1. amorphous InGaZnO4, H atom (neighbours Zn at 1.72 Å (which has 4 O), Ga at 1.74 Å (4 O); nearest O at 2.67 and 2.70 Å) at an O vacancy holding one H (charge -1; as H on metal; the missing O was bonded to 2 Ga and 1 Zn; nearest metals Ga at 1.9 Å, Zn at 2.1 Å, Ga at 2.7 Å, Ga at 3.1 Å and Zn at 3.4 Å): r2SCAN (remark: such values missed their lab check, which had only other elements; a learned potential made the glass; it may ionize in a larger cell; metals trap two of the electrons, and in HSE06 such forms are almost never as stable as charge +1) NQCC C_Q for ²H 0.079 MHz, EFG asymmetry parameter η 0.04
2. amorphous In-Ga-Zn oxide (In:Ga:Zn = 3:1:1), H atom (neighbours Ga at 1.56 Å (which has 3 O), Ga at 2.12 Å (4 O); nearest O at 2.34 and 2.35 Å) at interstitial H (charge -1; as H on metal; nearest metals Ga at 1.6 Å, Ga at 2.1 Å, Ga at 3.1 Å, In at 3.2 Å and In at 3.2 Å): LAK on r²SCAN geometries (remark: such values missed their lab check, which had only other elements; a learned potential made the glass; usually not the lowest form at this charge) NQCC C_Q for ²H 0.086 MHz, EFG asymmetry parameter η 0.11
3. am-Ga2O3, H atom (of a hydroxyl; nearest O at 0.998 and 1.61 Å; its O has Ga at 1.89 Å (which has 4 O), Ga at 1.94 Å (5 O)) at an O vacancy holding two H (charge +2; as one H on metal and a hydroxyl; the missing O was bonded to 3 Ga; nearest metals Ga at 1.8 Å, Ga at 1.9 Å, Ga at 2.2 Å, Ga at 2.8 Å and Ga at 2.9 Å): LAK on r²SCAN geometries (remark: such values missed their lab check, which had only other elements; a learned potential made the glass) NQCC C_Q for ²H 0.194 MHz, EFG asymmetry parameter η 0.05
4. non-crystalline In–Ga–Zn oxide with [In]:[Ga]:[Zn] = 5:1:3, H atom (of a hydroxyl; nearest O at 0.969 and 2.27 Å; its O has Zn at 2.03 Å (which has 4 O), In at 2.36 Å (6 O), In at 2.39 Å (6 O)) at interstitial H (charge +1; as a hydroxyl; nearest metals Zn at 2.4 Å, In at 2.7 Å, Ga at 2.8 Å, In at 2.8 Å and Zn at 3.0 Å): r2SCAN (remark: such values missed their lab check, which had only other elements; a learned potential made the glass) NQCC C_Q for ²H 0.295 MHz, EFG asymmetry parameter η 0.05
5. amorphous In-Ga-Zn oxide (In:Ga:Zn = 5:1:6), H atom (neighbours Ga at 1.83 Å (which has 4 O), In at 1.87 Å (4 O), Zn at 2.03 Å (4 O); nearest O at 2.40 and 2.62 Å) at an O vacancy holding one H (charge +1; as H on metal; the missing O was bonded to 1 In, 1 Ga and 2 Zn; nearest metals Ga at 1.8 Å, Zn at 2.0 Å, In at 2.1 Å, Zn at 2.7 Å and Zn at 3.0 Å): LAK on r²SCAN geometries (remark: such values missed their lab check, which had only other elements; a learned potential made the glass) NQCC C_Q for ²H 0.052 MHz, EFG asymmetry parameter η 0.53
6. amorphous In-Ga-Zn oxide (In:Ga:Zn = 1:3:2), H atom (neighbours Ga at 1.65 Å (which has 4 O), Zn at 2.05 Å (4 O); nearest O at 2.65 and 2.68 Å) at interstitial H (charge -1; as H on metal; nearest metals Ga at 1.6 Å, Zn at 2.0 Å, Ga at 2.6 Å, Ga at 2.9 Å and Ga at 3.0 Å): HSE06 on r²SCAN geometries (remark: such values missed their lab check, which had only other elements; a learned potential made the glass; usually not the lowest form at this charge) NQCC C_Q for ²H 0.055 MHz, EFG asymmetry parameter η 0.15
7. non-crystalline In–Ga–Zn oxide with [In]:[Ga]:[Zn] = 2:1:1, H atom (of a hydroxyl; nearest O at 1.007 and 1.58 Å; its O has Ga at 1.87 Å (which has 4 O), Ga at 1.94 Å (6 O)) at interstitial H (charge +1; as a hydroxyl; nearest metals Ga at 2.3 Å, In at 2.4 Å, Ga at 2.5 Å, Ga at 2.8 Å and In at 3.0 Å): HSE06 on r²SCAN geometries (remark: such values missed their lab check, which had only other elements; a learned potential made the glass) NQCC C_Q for ²H 0.172 MHz, EFG asymmetry parameter η 0.13
8. non-crystalline In–Ga–Zn oxide with [In]:[Ga]:[Zn] = 10:1:1, H atom (of a hydroxyl; nearest O at 1.037 and 1.43 Å; its O has In at 2.10 Å (which has 6 O), In at 2.20 Å (6 O), In at 2.27 Å (6 O)) at interstitial H (charge +1; as a hydroxyl; nearest metals In at 2.5 Å, In at 2.6 Å, In at 2.8 Å, In at 2.9 Å and In at 2.9 Å): LAK on r²SCAN geometries (remark: such values missed their lab check, which had only other elements; a learned potential made the glass; the structure isn't a minimum in HSE06; includes a lasting rearrangement of the glass) NQCC C_Q for ²H 0.115 MHz, EFG asymmetry parameter η 0.16